At the HSE06 hybrid DFT level, HgAu$_{2}$SiSe$_{4}$ (space group I-42m, no. 121) shows a ΔH$_{f}$ of -0.20 eV atom⁻¹.